Computed values

[PBEsol on HSE06 geometries] diamond cubic elemental silicon, N interstitial defect, charge 0, spin 1/2, about Cs symmetry, nucleus: Si with 1 N at 1.73 Å and 3 Si at 2.29 to 2.65 Å, with the most spin: net spin on the atom (in its Voronoi cell) = 0.292 electrons